Computed values

[r2SCAN+rVV10] amorphous Ta2O5, reaction Ta-O + H2 → Ta-H + H-O of one molecule with one Ta-O bond, at one 2.05 Å bond picked as typical, with the attacked Ta bonded to 6 O, and the leaving O to 3 Ta at angles of 108° and 124° to the bond, at the transition state (remark: a learned potential made the glass; reducing the cations instead may be far more favourable; the attacked bond doesn't fully break; a higher saddle may lie on the way): Ta–O distance for the scissile bond (attacked to departing atom) = 2.39 Å, interatomic distance from the attacked Ta center to the attacking H of the reacting molecule = 1.95 Å, internuclear distance r between the attacking and transferred H atoms of the molecule = 1.07 Å, r(leaving O···transferred H) = 1.13 Å